Calculated properties

r2SCAN on HSE06 geometries run on baddeleyite (ZrO₂), vacancy–niobium complex (V_{O}–Nb_{Zr}), charge 0, spin 1/2, on the O site with 4 Zr at a mean 2.21 Å, about C1 symmetry, nucleus: Zr with 6 O at 2.04 to 2.25 Å, 3.46 Å from the atom with the most spin (remark: hardly checked against measurements for such a metal; the isotropic part lacks core polarization; in a test radical the isotropic part was over 25% off the all-electron value) finished: b(⁹¹Zr) (axial hf coupling, A∥ = a + 2b) = -1.02 MHz
HSE06 run on ordered Hf₀.₅Zr₀.₅O₂ (Pc), vacancy–tungsten complex (V_{O}–W_{Hf}), polar orthorhombic phase, Hf and Zr in alternate (001) planes, charge +1, spin 1/2, on the O site with 2 Hf and 2 Zr at a mean 2.19 Å, about C1 symmetry, nucleus: Zr with 7 O at 2.02 to 2.27 Å, 3.44 Å from the atom with the most spin (remark: hardly checked against measurements for such a metal; the isotropic part lacks core polarization) finished: b(⁹¹Zr) (axial hf coupling, A∥ = a + 2b) = -0.48 MHz